HfO₄Zr (space group Pc), defect pair of a Mg atom occupying a Hf lattice site and an Y atom occupying a Hf lattice site, alloy with ordered site occupancy / hybrid DFT (HSE06) (remark: Mg_Hf–Y_Hf(-3) can rearrange into a lower defect; Mg_Hf–Y_Hf can rearrange into a lower defect) / metastable trap level Et − Ev (2-/3-): 1.37 eV / metastable trap depth Ec − Et (2-/3-): 4.21 eV
monoclinic HfO2 (space group P21/c), S on O's site next to interstitial N / PBE0 (remark: S_O–N_i(-3) may not be converged; S_O–N_i can rearrange into a lower defect; a level of S_O–N_i may be missing) / metastable trap level Et − Ev (2-/3-): 3.97 eV
GaInO₄Zn (space group P2/m), defect pair of a Li atom occupying a Zn lattice site and an O-site vacancy, alloy with ordered site occupancy / PBE0 / metastable trap level Et − Ev (+/0): 3.28 eV / metastable trap level Et − Ev (0/-): 3.22 eV
alpha-Al2O3 (space group R-3c), F on O's site next to Zn on Al's site / hybrid DFT (HSE06) / metastable trap level Et − Ev (-/2-): 6.56 eV / metastable trap depth Ec − Et (-/2-): 1.55 eV